Q: What does r²SCAN give for Sc$_5$MgRh$_4$ (P4/mmm)?
A: The mean Bader effective charge Q$_B$ of Mg is -0.16 e.

Q: What does r²SCAN give for Ti$_2$Co$_2$Sn (R$\bar{3}$m)?
A: The mean spins by Hirshfeld partitioning (Co) is 1.28 μB.

Q: What does r²SCAN give for krieselite (Al$_2$GeO$_4$F$_2$)?
A: The hole polaron effective mass is 10 m_e.

Q: What does r2SCAN+rVV10 give for OsOBrCl (Imm2)?
A: The osmium electric field gradient (V$_{zz}$) is -36.3 ×10²¹ V/m², the EFG asymmetry parameter η at the Os site is 0.19, the absolute value of the nuclear quadrupole coupling constant of osmium is 755 MHz and the highest nuclear quadrupole resonance frequency of osmium is 380 MHz.